DFT results

- TiZrHf2Te8 in C2/m, no. 12: HSE03 density of states within about 0.4 eV of the Fermi energy 0.242 states/eV per atom